Computed values

GGA-PBE gives β-B2HfO5 (sheared by +6.75% between the [001] and [010] axes) (remark: doubtful) a mean electron effective mass of 2.20 electron masses. GGA-PBEsol gives H2NbBiO6 (space group R-3, rhombohedral) a mean electron effective mass of 0.86 electron masses.